r2SCAN+rVV10 gives the reaction HfCp(NMe2)3 → C11H22HfN3* + H* (by C-H scission, with the H going to the surface's N; HfCp(NMe2)3 = (cyclopentadienyl)tris(dimethylamido)hafnium) on pristine TiN(100) (1.16 nm² cell) (remark: this method missed its lab check on barriers; crowded by its periodic images) an activation barrier (from the adsorbed state) of 1.22 eV and a transition-state energy (relative to the separated reactants) of -0.91 eV. HSE06-D3(BJ)//r2SCAN+rVV10 predicts that the reaction Cl* + H* → HCl(g) (recombinative desorption; both atoms leave one Si atom) with both atoms from the first of two neighbouring top atoms that aren't dimerised (SiH-Cl and SiH-H) on otherwise H-saturated Si(001)-2×1 with in-plane strain ε∥ = −1.5% (2.29 nm² cell) (remark: r2SCAN+rVV10 missed its lab check on barriers) has an activation barrier of 2.65 eV and a reverse barrier (from the adsorbed products) of 0.57 eV. r2SCAN+rVV10 gives the ligand transfer Cl* + Al(CH3)3 → CH3* + AlCl(CH3)2, which hands CH3 to a top Cu atom (originally bonded to 4 Cl) on CuCl2(001) (1.67 nm² cell) (remark: this method missed its lab check on barriers; a higher saddle may lie on the way; a lower magnetic state may exist; a lower path may exist; a spin crossing wasn't calculated; its electronic state is in doubt) an activation barrier (from the adsorbed state) of 0.96 eV, a transition-state energy (relative to the separated reactants) of 0.47 eV, a reverse barrier (from the adsorbed products) of 0.94 eV and an overall barrier (largest rise from any state to a later one, desorption included) of 0.96 eV. r2SCAN+rVV10 gives the reaction SiH3CH3(g) → SiH2CH3* + H* (dissociative adsorption) at the two atoms of one dimer (bare Ge and bare Ge) on otherwise Cl-covered Ge(001) with a (2×1) reconstruction (2.56 nm² cell) (remark: this method missed its lab check on barriers) an activation barrier (from the adsorbed state) of 0.77 eV, a transition-state energy (relative to the separated reactants) of -0.18 eV and a reverse barrier of 1.67 eV.